Computed values

r2SCAN meta-GGA run on Sr2AgIn3Al4 (space group P-4m2) finished: electrons per atom (filled shells, Ag 4d) = 9.8, band centre from the Fermi level (filled shells, Ag 4d) = -5.20 eV, electrons per atom (filled shells, In 5s) = 1.1, band centre from the Fermi level (filled shells, In 5s) = -6.31 eV, electrons per atom (filled shells, In 5p) = 2.5, band centre from the Fermi level (filled shells, In 5p) = -2.91 eV
r2SCAN meta-GGA run on Ba12InSi5 (space group Immm) finished: net magnetic moment = 0.05 μB per atom